Simulation summary

r²SCAN gives LiCo5Al6 (Cmmm, no. 65) a Bader volume averaged over Li sites of 2.8 Å3, a Bader volume averaged over Co sites of 19.7 Å3 and a Bader volume averaged over Al sites of 6.4 Å3. r²SCAN predicts that SrRhCu (Imma) has a Bader volume averaged over Sr sites of 17.0 Å3, a Bader volume averaged over Rh sites of 22.0 Å3 and a Bader volume averaged over Cu sites of 16.4 Å3.